Relaxed structures from a DFT study of a Si dangling bond (backed by three Si) near the interface of HfO2 on Si(001)

They can include metastable forms and reference structures, such as a clean host or a free molecule. Learned potentials proposed many of the starting structures, and made any amorphous part.

A reaction's end (FH5Hf39O91Si104), relaxed in r2SCAN:
240
Lattice="10.8885 0 0 0 10.8885 0 -0.3885 -0.5417 31.6355" pbc="T T T"
O 1.298 9.386 0.135
O 1.151 4.186 0.24
Si 7.631 8.434 0.407
Si 0.156 10.545 0.388
Si 5.353 10.755 0.438
Si 2.389 3.141 0.536
Si 10.869 5.281 0.623
Si 2.366 8.266 0.687
Si 5.777 5.052 0.756
Si 7.333 3.236 0.895
Si 1.226 1.373 1.677
Si 9.321 9.536 1.693
Si 6.483 1.353 1.931
Si 9.289 4.088 1.879
Si 6.663 6.864 1.909
Si 3.901 9.553 1.876
Si 3.929 4.171 1.95
Si 1.128 6.799 1.988
Si 8.003 0.011 3.141
Si 10.701 2.663 3.128
Si 2.528 0.066 3.178
Si 5.251 8.183 3.24
Si 10.607 8.203 3.206
Si 5.163 2.716 3.319
Si 2.556 5.497 3.302
Si 8.021 5.509 3.281
Si 9.343 1.359 4.543
Si 1.161 4.057 4.54
Si 1.138 9.569 4.526
Si 6.645 9.552 4.547
Si 6.605 4.111 4.583
Si 9.356 6.842 4.648
Si 3.893 6.856 4.64
Si 3.837 1.355 4.652
Si 5.27 0 5.931
Si 10.681 0.011 5.928
Si 7.984 2.731 5.911
Si 10.73 5.441 5.933
Si 2.497 8.215 5.932
Si 2.491 2.736 5.969
Si 5.25 5.462 5.965
Si 7.965 8.198 5.954
Si 1.14 1.367 7.306
Si 6.623 1.37 7.296
Si 3.881 4.093 7.319
Si 9.347 4.09 7.275
Si 1.182 6.812 7.311
Si 6.616 6.831 7.306
Si 3.892 9.54 7.286
Si 9.334 9.541 7.315
Si 2.533 0.014 8.631
Si 7.995 5.461 8.626
Si 7.972 0.008 8.678
Si 5.257 2.724 8.665
Si 10.688 2.738 8.657
Si 2.537 5.456 8.691
Si 5.236 8.171 8.654
Si 10.692 8.166 8.666
Si 3.872 1.355 10.017
Si 9.345 1.381 10.021
Si 1.163 4.077 10.04
Si 6.643 4.113 9.985
Si 3.918 6.808 10.045
Si 9.339 6.789 10.03
Si 1.198 9.532 9.995
Si 6.586 9.523 10.027
Si 10.743 0.022 11.343
Si 5.212 -0.006 11.386
Si 2.527 2.708 11.402
Si 8.001 2.778 11.353
Si 5.29 5.427 11.385
Si 10.707 5.44 11.411
Si 7.929 8.119 11.367
Si 2.546 8.18 11.373
Si 6.569 1.452 12.633
Si 9.343 9.52 12.592
Si 3.925 4.059 12.733
Si 1.23 6.794 12.732
Si 1.181 1.35 12.799
Si 9.353 4.084 12.799
Si 6.611 6.754 12.814
Si 3.87 9.51 12.794
Si 7.978 0.071 13.814
Si 10.677 8.169 13.962
Si 5.259 2.717 14.138
Si 2.638 5.439 14.104
Si 5.206 8.107 14.148
Si 2.53 -0.007 14.196
Si -0.138 2.75 14.176
Si 7.985 5.392 14.21
Si 6.677 9.612 15.151
Si 9.232 1.34 15.311
Si 9.464 6.78 15.416
Si 1.113 9.435 15.431
Si 1.308 4.109 15.523
Si 3.956 1.319 15.568
Si 6.589 4.038 15.611
Si 3.917 6.744 15.651
Si 8.103 8.353 16.43
Si 10.319 -0.276 16.556
Si 0.335 5.88 16.724
Si 1.976 7.638 16.668
Si 5.548 -0.004 16.75
Si 7.673 2.308 16.798
Si 2.909 2.975 16.896
Si 5.143 5.216 17.11
O 9.171 9.496 17.194
O 6.625 1.123 17.334
O 6.964 7.656 17.316
O 4.029 4.03 17.575
O 10.588 0.425 18.021
H 8.368 2.854 17.989
O 5.002 9.892 17.954
H 2.15 8.073 18.071
O -0.01 5.42 18.233
O 2.357 2.326 18.292
O 5.743 5.757 18.537
Hf 5.986 7.99 19.042
Hf 9.235 10.215 19.308
O 7.736 8.956 19.399
Hf 1.001 1.384 19.458
O 1.679 10.282 19.527
O 3.918 7.876 19.567
Hf 3.683 9.983 19.692
O 10.576 2.824 19.774
O 8.58 6.13 19.84
O 8.084 0.879 19.876
O 4.328 1.048 19.923
O 5.979 2.997 20.018
Hf 10.12 4.842 19.969
Hf 3.942 3.155 20.189
O 10.131 8.724 20.292
Hf 6.839 4.942 20.441
O 2.488 4.544 20.476
O 8.508 3.756 20.65
O 5.507 9.715 20.602
O 10.492 0.361 20.779
Hf 6.244 0.895 20.761
O 6.53 7.12 20.758
O 4.825 5.045 21.042
O 2.092 1.954 21.062
Hf 3.344 6.601 21.125
Hf 8.405 7.835 21.174
Hf 9.213 1.992 21.373
O 0.358 5.255 21.54
Hf 0.87 9.555 21.463
O 1.53 7.622 21.568
O 2.963 10.046 21.62
O 7.659 9.851 21.877
O 7.316 1.924 22.177
O 4.06 2.86 22.223
Hf 1.677 3.792 22.281
O 4.428 7.655 22.317
O 9.155 6.324 22.413
O -0.215 2.803 22.546
O 6.916 4.913 22.489
O 5.259 0.443 22.633
Hf 3.213 0.841 22.734
Hf 5.727 9.084 22.735
O 10.203 8.711 22.843
O 3.048 5.425 22.915
Hf 0.176 6.741 22.999
O 1.092 -0.266 23.24
Hf 5.026 4.511 23.205
O 7.44 7.936 23.257
O 9.223 0.747 23.403
O 2.058 2.234 23.668
Hf 8.643 9.721 23.728
Hf 7.859 5.98 24.015
Hf 0.223 1.452 24.063
Hf 6.812 1.457 24.091
O 0.886 5.021 24.054
O 1.655 7.712 24.331
O 5.97 3.209 24.401
O 6.701 10.326 24.412
O 3.319 -0.274 24.488
O 5.755 5.967 24.501
O 4.996 8.557 24.74
O 9.961 6.63 24.848
Hf 2.641 5.981 24.937
O 3.685 4.233 25.046
O 8.578 4.381 25.194
Hf 1.681 9.545 25.259
O 0.282 2.836 25.511
O 5.181 1.287 25.586
O 8.885 9.568 25.717
O 0.737 0.362 25.765
O 8.005 1.484 25.774
Hf 10.544 4.773 25.78
O 7.68 6.994 25.855
Hf 4.811 10.237 25.886
Hf 5.701 7.224 26.09
Hf 4.439 2.978 26.335
O 1.439 5.636 26.533
O 3.687 6.802 26.485
Hf 9.438 7.707 26.604
O 0.372 8.678 26.738
Hf 7.84 3.28 26.84
O 3.079 9.437 26.771
O 5.975 4.174 26.876
O 6.26 9.158 27.034
Hf 8.06 -0.162 27.306
Hf 0.551 1.798 27.309
O 2.581 2.648 27.264
O 9.819 3.331 27.349
O 9.921 5.921 27.532
O 4.535 0.27 27.916
O 9.872 0.469 27.86
O 7.206 1.7 28.071
Hf 2.342 6.624 28.115
O 6.142 6.712 28.114
O 8.946 8.87 28.235
O 1.48 0.181 28.527
O 4.76 2.918 28.716
O 7.84 4.329 28.712
O 3.726 5.28 28.666
Hf -0.027 9.689 28.693
Hf 3.163 9.902 28.779
Hf 5.88 4.865 28.87
O 0.674 2.906 29.026
O 1.672 8.426 29
Hf 2.603 3.575 29.104
Hf 10.13 4.509 29.084
O 6.972 -0.47 29.164
O 1.256 5.292 29.167
Hf 6.389 8.459 29.163
Hf 5.676 1.147 29.263
O 4.42 8.438 29.283
H 8.503 2.329 29.695
H 9.919 1.845 30.097
O 9.313 2.599 30.153
O 7.475 7.383 30.526
O 10.239 10.362 30.504
O 4.456 0.003 30.648
O 2.812 2.481 30.77
O 5.399 4.815 30.803
F 6.815 2.191 30.875
O 9.853 5.313 30.894
H 2.634 7.03 31.181
O 6.103 9.084 31.628

A reaction's end (FH5Hf39O91Si104), relaxed in r2SCAN:
240
Lattice="10.8885 0 0 0 10.8885 0 -0.3885 -0.5417 31.6355" pbc="T T T"
O 1.359 9.335 0.2
O 1.175 4.148 0.25
Si 7.619 8.391 0.384
Si 0.178 10.46 0.39
Si 5.337 10.709 0.423
Si 2.399 3.086 0.533
Si 7.379 3.241 0.705
Si 10.859 5.191 0.651
Si 2.411 8.199 0.717
Si 5.781 5.034 0.753
Si 1.224 1.321 1.662
Si 9.322 9.486 1.675
Si 6.517 1.37 1.809
Si 9.27 4.023 1.891
Si 3.942 4.129 1.938
Si 6.676 6.829 1.912
Si 3.921 9.513 1.898
Si 1.125 6.743 1.979
Si 8 0.001 3.081
Si 10.706 2.613 3.123
Si 2.53 0.028 3.175
Si 10.604 8.154 3.195
Si 5.197 2.668 3.27
Si 2.56 5.447 3.29
Si 8.034 5.474 3.28
Si 5.278 8.154 3.25
Si 9.34 1.312 4.526
Si 1.167 4.014 4.533
Si 1.138 9.526 4.513
Si 6.668 9.544 4.53
Si 3.86 1.326 4.624
Si 6.61 4.07 4.564
Si 3.9 6.816 4.625
Si 9.367 6.803 4.649
Si 5.281 -0.027 5.918
Si 10.684 -0.029 5.915
Si 7.991 2.697 5.896
Si 5.258 5.424 5.949
Si 10.74 5.402 5.929
Si 2.505 8.179 5.919
Si 7.979 8.177 5.94
Si 2.51 2.699 5.953
Si 1.149 1.334 7.287
Si 6.631 1.342 7.287
Si 3.889 4.061 7.31
Si 9.352 4.055 7.266
Si 1.191 6.779 7.303
Si 6.623 6.804 7.285
Si 3.9 9.51 7.27
Si 9.343 9.51 7.312
Si 2.54 -0.017 8.618
Si 10.699 2.706 8.645
Si 8.002 5.435 8.611
Si 5.244 8.143 8.64
Si 7.979 -0.019 8.672
Si 5.266 2.696 8.657
Si 2.546 5.426 8.684
Si 10.702 8.136 8.661
Si 3.877 1.328 10.006
Si 9.353 1.355 10.014
Si 1.169 4.049 10.032
Si 6.649 4.09 9.976
Si 3.926 6.783 10.037
Si 9.344 6.761 10.021
Si 1.206 9.506 9.988
Si 6.591 9.497 10.018
Si -0.138 -0.003 11.338
Si 8.009 2.756 11.345
Si 5.218 -0.03 11.378
Si 2.534 2.683 11.394
Si 5.297 5.404 11.379
Si 10.713 5.415 11.403
Si 7.936 8.094 11.359
Si 2.555 8.156 11.367
Si 6.574 1.432 12.626
Si 9.347 9.498 12.586
Si 3.93 4.037 12.727
Si 1.235 6.773 12.726
Si 1.187 1.328 12.794
Si 9.358 4.063 12.794
Si 6.617 6.733 12.808
Si 3.876 9.49 12.79
Si 7.982 0.05 13.809
Si 10.683 8.151 13.958
Si 5.265 2.699 14.135
Si 2.641 5.418 14.099
Si 5.213 8.088 14.144
Si 2.538 -0.026 14.194
Si -0.131 2.731 14.171
Si 7.991 5.374 14.207
Si 6.68 9.596 15.153
Si 9.236 1.323 15.304
Si 9.467 6.766 15.414
Si 1.117 9.42 15.429
Si 1.31 4.093 15.522
Si 3.96 1.304 15.569
Si 6.592 4.024 15.609
Si 3.919 6.727 15.645
Si 8.112 8.343 16.432
Si 10.326 10.603 16.556
Si 0.337 5.867 16.723
Si 1.98 7.623 16.665
Si 5.553 -0.015 16.752
Si 7.679 2.294 16.792
Si 2.913 2.963 16.897
Si 5.144 5.204 17.109
O 9.177 9.488 17.2
O 6.635 1.107 17.335
O 6.979 7.649 17.329
O 4.032 4.019 17.579
O 10.59 0.427 18.02
H 8.379 2.84 17.982
O 5.006 9.888 17.966
H 2.159 8.057 18.069
O -0.015 5.416 18.234
O 2.358 2.322 18.297
O 5.736 5.755 18.538
Hf 5.975 7.995 19.033
Hf 9.229 10.228 19.304
O 7.716 8.979 19.407
Hf 0.996 1.394 19.461
O 1.675 10.292 19.539
O 3.91 7.885 19.58
Hf 3.679 9.996 19.702
O 10.575 2.836 19.786
O 8.578 6.146 19.846
O 8.087 0.895 19.884
O 4.333 1.057 19.937
O 5.975 3.011 20.031
Hf 10.116 4.854 19.974
Hf 3.942 3.164 20.202
O 10.115 8.74 20.299
Hf 6.83 4.95 20.445
O 2.486 4.556 20.486
O 5.488 9.721 20.625
O 8.505 3.773 20.662
O 6.517 7.122 20.746
O 10.49 0.373 20.779
Hf 6.25 0.887 20.776
O 2.088 1.966 21.071
O 4.818 5.058 21.058
Hf 3.343 6.617 21.139
Hf 8.383 7.843 21.164
Hf 9.213 2.004 21.382
O 0.353 5.275 21.546
Hf 0.863 9.578 21.471
O 1.525 7.643 21.571
O 2.955 10.067 21.633
O 7.619 9.904 21.883
O 7.309 1.941 22.188
O 4.053 2.878 22.242
Hf 1.669 3.807 22.285
O 4.424 7.67 22.34
O 9.145 6.348 22.414
O 6.903 4.936 22.5
O 5.249 0.464 22.65
O -0.218 2.828 22.558
Hf 3.202 0.864 22.745
O 10.196 8.735 22.846
Hf 5.703 9.115 22.76
O 3.037 5.437 22.935
Hf 0.169 6.765 22.995
Hf 5.016 4.532 23.224
O 7.424 7.965 23.237
O 1.088 -0.242 23.257
O 9.248 0.761 23.364
O 2.046 2.259 23.688
Hf 8.632 9.761 23.699
Hf 7.846 6.011 24.014
Hf 0.213 1.48 24.085
Hf 6.779 1.492 24.093
O 0.869 5.04 24.067
O 1.651 7.732 24.333
O 5.975 3.251 24.426
O 6.703 10.364 24.446
O 3.321 -0.261 24.49
O 5.742 5.997 24.517
O 9.945 6.651 24.837
O 4.999 8.599 24.775
Hf 2.615 5.996 24.953
O 3.674 4.256 25.09
O 8.547 4.428 25.231
Hf 1.675 9.579 25.256
O 0.238 2.862 25.542
O 5.127 1.33 25.582
O 8.047 1.54 25.721
O 8.901 9.617 25.688
O 0.734 0.4 25.79
Hf 10.52 4.807 25.774
O 7.667 7.064 25.831
Hf 4.784 10.281 25.926
Hf 5.694 7.252 26.096
Hf 4.417 3.006 26.389
O 3.677 6.837 26.485
O 1.411 5.686 26.56
Hf 9.43 7.766 26.567
O 0.375 8.688 26.713
Hf 7.815 3.264 26.85
O 3.056 9.489 26.785
O 5.975 4.201 26.906
O 6.266 9.213 27.081
Hf 8.036 -0.162 27.267
O 2.526 2.704 27.315
Hf 0.497 1.829 27.351
O 9.78 3.407 27.383
O 9.877 5.99 27.53
O 9.823 0.518 27.852
O 7.036 1.631 27.912
O 4.528 0.295 27.952
Hf 2.376 6.711 28.119
O 6.164 6.721 28.118
O 8.928 8.913 28.193
O 1.464 0.238 28.516
Hf -0.031 9.725 28.647
O 4.719 2.953 28.735
O 3.701 5.297 28.661
Hf 3.149 9.961 28.826
O 7.778 4.163 28.867
Hf 5.821 4.897 28.898
Hf 10.188 4.644 29.039
O 1.656 8.477 29
O 0.573 2.98 29.083
Hf 2.546 3.616 29.138
O 1.244 5.385 29.189
O 4.352 8.39 29.183
Hf 6.337 8.471 29.183
O 7.02 -0.447 29.265
Hf 5.676 1.216 29.312
H 7.47 3.11 30.029
H 7.773 -0.179 30.528
O 7.483 7.374 30.487
O 10.323 10.188 30.476
O 4.418 -0.063 30.614
O 7.021 2.415 30.64
O 2.795 2.445 30.741
O 5.329 4.899 30.814
O 9.774 5.13 30.907
H 2.681 6.98 31.198
F 8.024 0.062 31.453
O 6.023 8.98 31.563

A reaction's end (FH5Hf39O91Si104), relaxed in r2SCAN:
240
Lattice="10.8885 0 0 0 10.8885 0 -0.3885 -0.5417 31.6355" pbc="T T T"
O 1.337 9.36 0.151
O 1.199 4.113 0.264
Si 7.65 8.352 0.335
Si 0.179 10.498 0.417
Si 5.313 10.627 0.42
Si 2.436 3.051 0.477
Si 7.587 3.092 0.746
Si 5.965 4.902 0.702
Si 0.003 5.159 0.663
Si 2.397 8.224 0.682
Si 1.29 1.307 1.683
Si 9.338 9.456 1.666
Si 6.578 1.265 1.802
Si 4.043 4.072 1.845
Si 6.745 6.762 1.867
Si 3.935 9.455 1.919
Si 9.368 3.99 1.971
Si 1.175 6.723 1.951
Si 8.036 10.828 3.107
Si 2.579 -0.003 3.191
Si 5.262 2.62 3.227
Si 10.801 2.585 3.171
Si 2.651 5.404 3.222
Si 5.33 8.08 3.221
Si 10.653 8.128 3.177
Si 8.093 5.451 3.293
Si 9.394 1.273 4.526
Si 1.265 3.999 4.529
Si 6.658 4.029 4.545
Si 1.178 9.497 4.513
Si 6.705 9.476 4.528
Si 3.928 1.299 4.613
Si 3.952 6.763 4.605
Si 9.423 6.784 4.65
Si 5.333 -0.067 5.908
Si 10.729 -0.063 5.922
Si 8.041 2.662 5.886
Si 5.308 5.379 5.94
Si 10.809 5.378 5.915
Si 2.556 8.138 5.899
Si 8.028 8.139 5.948
Si 2.584 2.674 5.952
Si 9.408 4.028 7.247
Si 1.203 1.309 7.276
Si 6.681 1.307 7.279
Si 3.947 4.031 7.318
Si 1.244 6.753 7.3
Si 6.669 6.763 7.28
Si 3.944 9.476 7.257
Si 9.387 9.481 7.318
Si 2.587 -0.046 8.608
Si 10.749 2.681 8.634
Si 8.053 5.401 8.603
Si 5.289 8.111 8.631
Si 8.025 -0.045 8.673
Si 5.32 2.662 8.657
Si 2.596 5.4 8.682
Si 10.751 8.107 8.658
Si 3.921 1.3 10
Si 9.399 1.335 10.008
Si 1.212 4.026 10.027
Si 6.699 4.062 9.973
Si 9.388 6.734 10.015
Si 3.97 6.76 10.034
Si 1.249 9.484 9.983
Si 6.631 9.471 10.012
Si -0.095 -0.024 11.333
Si 8.054 2.732 11.345
Si 5.258 -0.055 11.376
Si 2.577 2.658 11.387
Si -0.134 5.392 11.401
Si 5.341 5.38 11.373
Si 2.597 8.136 11.363
Si 7.978 8.07 11.352
Si 6.612 1.412 12.623
Si 9.385 9.479 12.579
Si 3.968 4.017 12.721
Si 1.272 6.757 12.721
Si 1.227 1.309 12.791
Si 9.398 4.045 12.794
Si 6.657 6.714 12.803
Si 3.913 9.471 12.789
Si 8.018 0.029 13.804
Si -0.169 8.137 13.956
Si 5.301 2.682 14.133
Si 2.676 5.4 14.092
Si 5.251 8.07 14.14
Si 2.573 -0.043 14.194
Si -0.093 2.712 14.168
Si 8.028 5.357 14.205
Si 6.711 9.583 15.152
Si 9.269 1.306 15.297
Si 9.498 6.757 15.411
Si 1.147 9.409 15.433
Si 1.339 4.084 15.517
Si 3.99 1.294 15.569
Si 6.623 4.013 15.608
Si 3.95 6.713 15.637
Si 8.141 8.332 16.434
Si 10.351 10.592 16.561
Si 0.363 5.859 16.721
Si 2.012 7.608 16.661
Si 5.582 -0.024 16.75
Si 7.713 2.282 16.784
Si 2.937 2.958 16.892
Si 5.169 5.197 17.106
O 9.203 9.477 17.204
O 6.669 1.096 17.33
O 7.003 7.635 17.325
O 4.057 4.012 17.576
O 10.601 0.427 18.022
H 8.416 2.826 17.973
O 5.032 9.885 17.967
H 2.197 8.039 18.065
O 0.001 5.419 18.234
O 2.365 2.334 18.292
O 5.749 5.757 18.537
Hf 5.989 8.001 19.02
Hf 9.231 10.243 19.309
O 7.723 8.989 19.394
Hf 1.002 1.411 19.458
O 1.69 10.31 19.542
O 3.927 7.906 19.581
Hf 3.695 10.015 19.708
O 10.579 2.852 19.779
O 8.586 6.159 19.846
O 8.086 0.916 19.88
O 4.337 1.081 19.914
O 5.978 3.03 20.034
Hf 10.126 4.873 19.976
Hf 3.941 3.187 20.198
O 10.122 8.761 20.31
Hf 6.839 4.968 20.449
O 2.492 4.581 20.48
O 5.504 9.757 20.633
O 8.511 3.789 20.659
O 6.525 7.137 20.741
O 10.494 0.394 20.774
Hf 6.248 0.927 20.764
O 2.091 1.99 21.07
O 4.825 5.08 21.062
Hf 3.355 6.646 21.144
Hf 8.387 7.865 21.166
Hf 9.217 2.021 21.378
O 0.364 5.307 21.548
Hf 0.874 9.607 21.475
O 1.541 7.672 21.577
O 2.969 10.09 21.637
O 7.664 9.903 21.867
O 7.309 1.96 22.187
O 4.045 2.907 22.238
Hf 1.678 3.84 22.282
O 4.44 7.694 22.34
O 9.162 6.378 22.416
O -0.215 2.863 22.542
O 6.913 4.938 22.508
O 5.239 0.497 22.649
Hf 3.187 0.89 22.757
Hf 5.721 9.146 22.753
O 3.04 5.469 22.937
O 10.232 8.769 22.868
Hf 0.187 6.8 23.001
O 1.099 -0.182 23.238
Hf 5.011 4.561 23.224
O 7.435 7.982 23.235
O 9.252 0.789 23.362
O 2.045 2.306 23.696
Hf 8.647 9.785 23.706
Hf 7.86 6.034 24.006
Hf 0.208 1.529 24.076
Hf 6.762 1.485 24.079
O 0.88 5.078 24.08
O 1.66 7.771 24.348
O 5.914 3.234 24.439
O 6.725 10.368 24.386
O 3.294 -0.201 24.524
O 5.76 6.023 24.501
O 9.962 6.702 24.85
O 4.986 8.641 24.767
Hf 2.624 6.033 24.974
O 3.691 4.308 25.096
O 8.581 4.448 25.202
Hf 1.641 9.613 25.274
O 0.202 2.907 25.538
O 5.184 1.3 25.642
O 8.035 1.555 25.71
O 8.858 9.657 25.71
O 0.702 0.446 25.78
Hf 10.546 4.874 25.786
O 7.684 7.079 25.828
Hf 4.719 10.279 25.967
Hf 5.716 7.293 26.074
Hf 4.472 3.022 26.352
O 3.72 6.855 26.49
O 1.439 5.746 26.593
Hf 9.424 7.823 26.58
O 0.339 8.777 26.728
Hf 7.867 3.257 26.788
O 2.998 9.492 26.801
O 6.063 4.226 26.874
O 6.227 9.213 27.071
Hf 8.002 -0.139 27.323
Hf 0.493 1.864 27.331
O 2.52 2.717 27.251
O 9.788 3.487 27.412
O 9.89 6.055 27.544
O 9.801 0.569 27.874
O 4.469 0.294 28.002
O 7.097 1.7 27.97
O 6.179 6.741 28.099
Hf 2.481 6.832 28.162
O 8.916 8.965 28.217
O 1.431 0.268 28.528
O 4.711 2.991 28.59
O 3.738 5.344 28.71
Hf -0.081 9.783 28.705
Hf 5.751 4.929 28.841
O 7.808 4.213 28.903
Hf 3.096 9.99 28.895
O 0.607 3.041 29.048
Hf 10.332 4.744 29.043
O 4.214 8.267 29.044
O 1.574 8.523 29.035
Hf 2.588 3.616 29.074
O 6.912 -0.457 29.222
O 1.329 5.458 29.213
Hf 6.247 8.488 29.189
Hf 5.684 1.207 29.329
H 7.851 3.53 29.604
O 7.488 7.384 30.421
O 10.22 10.337 30.547
O 4.289 -0.304 30.603
O 2.704 2.394 30.633
H 8.471 1.573 30.7
O 7.684 2.134 30.765
O 5.51 4.821 30.779
O 9.801 5.09 30.911
F 5.242 2.061 31.059
H 2.678 7.035 31.154
O 6.014 8.914 31.538

A reaction's end (FH5Hf39O91Si104), relaxed in r2SCAN:
240
Lattice="10.8885 0 0 0 10.8885 0 -0.3885 -0.5417 31.6355" pbc="T T T"
O 1.161 4.208 0.219
O 1.317 9.364 0.182
Si 7.623 8.407 0.404
Si 0.145 10.495 0.404
Si 5.355 10.739 0.441
Si 2.366 3.129 0.522
Si 10.868 5.288 0.624
Si 2.377 8.234 0.715
Si 7.366 3.168 0.821
Si 5.79 4.99 0.754
Si 1.208 1.356 1.661
Si 9.311 9.5 1.708
Si 6.482 1.339 1.928
Si 3.925 4.135 1.942
Si 9.279 4.074 1.866
Si 6.659 6.825 1.901
Si 3.912 9.532 1.884
Si 1.131 6.775 2.014
Si 7.996 -0.01 3.142
Si 10.696 2.653 3.119
Si 2.524 0.053 3.168
Si 5.259 8.155 3.241
Si 10.606 8.18 3.223
Si 5.162 2.691 3.318
Si 2.565 5.466 3.308
Si 8.027 5.489 3.279
Si 9.342 1.341 4.537
Si 1.162 4.03 4.542
Si 1.14 9.555 4.526
Si 6.606 4.09 4.579
Si 3.898 6.832 4.642
Si 6.648 9.526 4.552
Si 3.834 1.332 4.651
Si 9.354 6.817 4.657
Si 5.268 -0.025 5.93
Si 10.681 -0.005 5.926
Si 7.983 2.709 5.909
Si 10.732 5.415 5.936
Si 2.498 8.194 5.93
Si 2.492 2.712 5.973
Si 5.255 5.439 5.967
Si 7.967 8.176 5.962
Si 1.14 1.345 7.31
Si 6.623 1.347 7.294
Si 3.883 4.07 7.32
Si 9.347 4.065 7.277
Si 1.183 6.79 7.311
Si 6.618 6.808 7.311
Si 3.892 9.517 7.288
Si 9.337 9.522 7.317
Si 2.533 -0.01 8.634
Si 7.997 5.437 8.629
Si 7.972 -0.013 8.68
Si 5.258 2.7 8.666
Si 10.688 2.715 8.661
Si 2.539 5.434 8.693
Si 5.236 8.148 8.657
Si 10.694 8.145 8.668
Si 3.873 1.333 10.019
Si 9.345 1.358 10.025
Si 1.164 4.055 10.043
Si 6.644 4.089 9.988
Si 3.919 6.785 10.049
Si 9.341 6.767 10.032
Si 1.199 9.509 9.999
Si 6.587 9.501 10.029
Si 10.744 -0.002 11.347
Si 5.213 -0.029 11.389
Si 2.528 2.686 11.404
Si 8.002 2.755 11.357
Si 5.291 5.403 11.388
Si 10.708 5.418 11.414
Si 7.93 8.096 11.37
Si 2.548 8.157 11.377
Si 6.57 1.429 12.638
Si 9.344 9.497 12.596
Si 3.926 4.035 12.737
Si 1.232 6.771 12.737
Si 1.182 1.327 12.803
Si 9.354 4.062 12.802
Si 6.613 6.731 12.817
Si 3.872 9.488 12.798
Si 7.979 0.048 13.819
Si 10.679 8.145 13.966
Si 5.26 2.693 14.144
Si 2.639 5.414 14.11
Si 2.533 -0.03 14.2
Si -0.137 2.728 14.18
Si 7.987 5.369 14.215
Si 5.208 8.084 14.152
Si 6.68 9.588 15.157
Si 9.233 1.318 15.316
Si 9.467 6.756 15.422
Si 1.116 9.412 15.434
Si 1.309 4.085 15.53
Si 3.958 1.294 15.575
Si 6.59 4.015 15.616
Si 3.919 6.721 15.657
Si 8.108 8.33 16.435
Si 10.325 10.592 16.559
Si 0.337 5.857 16.732
Si 1.978 7.615 16.673
Si 5.55 -0.029 16.756
Si 7.673 2.283 16.803
Si 2.911 2.951 16.904
Si 5.144 5.191 17.116
O 9.176 9.475 17.2
O 6.627 1.097 17.343
O 6.972 7.631 17.323
O 4.029 4.008 17.582
O 10.597 0.404 18.026
H 8.37 2.83 17.994
O 5.006 9.866 17.962
H 2.152 8.053 18.076
O -0.007 5.397 18.243
O 2.36 2.304 18.302
O 5.743 5.733 18.545
Hf 5.986 7.966 19.043
Hf 9.241 10.192 19.307
O 7.736 8.937 19.403
Hf 1.006 1.363 19.466
O 1.681 10.26 19.537
O 3.918 7.85 19.578
Hf 3.684 9.958 19.698
O 10.584 2.804 19.79
O 8.582 6.109 19.846
O 8.091 0.857 19.876
O 4.333 1.023 19.926
O 5.98 2.976 20.018
Hf 10.121 4.822 19.978
Hf 3.948 3.127 20.211
O 10.132 8.702 20.299
Hf 6.839 4.918 20.444
O 2.494 4.519 20.495
O 5.506 9.69 20.61
O 8.511 3.735 20.656
O 10.496 0.339 20.779
Hf 6.25 0.86 20.753
O 6.53 7.095 20.759
O 2.101 1.933 21.078
O 4.829 5.017 21.063
Hf 3.351 6.579 21.139
Hf 8.401 7.815 21.172
Hf 9.219 1.967 21.378
Hf 0.873 9.535 21.472
O 0.359 5.238 21.552
O 1.537 7.601 21.581
O 2.966 10.026 21.629
O 7.652 9.839 21.879
O 7.308 1.904 22.167
O 4.082 2.824 22.25
Hf 1.67 3.773 22.292
O 4.431 7.635 22.33
O 9.157 6.312 22.416
O 6.919 4.892 22.497
O 5.257 0.412 22.641
O -0.215 2.788 22.557
Hf 5.724 9.07 22.747
Hf 3.202 0.816 22.753
O 3.056 5.395 22.932
O 10.212 8.694 22.852
Hf 0.178 6.723 23.01
O 1.095 -0.27 23.239
Hf 5.037 4.482 23.226
O 7.441 7.924 23.258
O 9.241 0.723 23.37
O 2.051 2.222 23.689
Hf 8.648 9.711 23.724
Hf 7.857 5.974 24.009
Hf 0.218 1.438 24.079
Hf 6.778 1.43 24.059
O 0.886 4.997 24.071
O 1.659 7.687 24.343
O 6.034 3.216 24.449
O 6.719 10.308 24.425
O 3.303 -0.303 24.501
O 5.744 5.965 24.499
O 4.987 8.563 24.751
Hf 2.64 5.951 24.943
O 9.958 6.61 24.856
O 3.703 4.208 25.069
O 8.585 4.37 25.169
Hf 1.675 9.523 25.281
O 5.143 1.274 25.543
O 0.242 2.811 25.549
O 8.032 1.476 25.706
O 8.909 9.545 25.709
O 0.722 0.335 25.776
Hf 10.532 4.758 25.8
O 7.674 6.974 25.859
Hf 4.786 10.234 25.917
Hf 5.697 7.227 26.083
Hf 4.436 2.945 26.363
O 1.427 5.626 26.542
O 3.675 6.806 26.487
Hf 9.433 7.688 26.611
Hf 7.815 3.227 26.738
O 0.39 8.612 26.764
O 3.063 9.441 26.8
O 5.974 4.172 26.902
O 6.266 9.161 27.029
Hf 8.038 -0.191 27.283
Hf 0.497 1.764 27.342
O 2.58 2.628 27.264
O 9.738 3.347 27.388
O 9.916 5.907 27.553
O 9.843 0.441 27.844
O 4.535 0.281 27.934
O 7.122 1.68 27.953
Hf 2.3 6.679 28.09
O 6.131 6.718 28.108
O 8.916 8.855 28.223
O 1.454 0.182 28.541
O 3.686 5.303 28.641
O 4.732 2.926 28.732
Hf -0.047 9.681 28.71
O 7.748 4.338 28.787
Hf 3.17 9.937 28.824
Hf 5.694 4.916 28.862
O 0.685 2.924 28.997
O 1.67 8.443 29.029
Hf 2.6 3.558 29.095
Hf 10.24 4.525 29.128
O 6.98 -0.467 29.154
O 1.286 5.314 29.192
Hf 6.394 8.468 29.172
Hf 5.73 1.164 29.299
O 4.418 8.442 29.263
H 7.944 3.684 29.479
F 9.294 2.892 30.132
H 8.035 2.208 30.488
O 7.465 7.364 30.518
O 10.205 10.231 30.513
O 4.452 -0.013 30.645
O 7.082 2.097 30.814
O 2.791 2.459 30.753
O 5.367 4.808 30.803
O 9.9 5.395 30.901
H 2.636 6.998 31.202
O 6.102 9.066 31.609
